{"compound": "ordered SnS1.4Se0.6", "space_group": "P3m1", "system": "P3m1 configuration, 10% heteroatomic pairs", "method": "WC", "remark": "doubtful: it includes the strain energy of another functional's geometry", "relative energy taking the P3m1 atomic ordering with 30% unlike-species pairs as zero [meV per atom]": -0.920}
{"compound": "ordered WS0.75Se1.25", "space_group": "P3m1", "system": "P3m1 configuration, 15% heteroatomic pairs", "method": "HSEsol", "remark": "doubtful: it includes the strain energy of another functional's geometry", "relative energy taking the P3m1 atomic ordering with 30% unlike-species pairs as zero [meV per atom]": 1.564}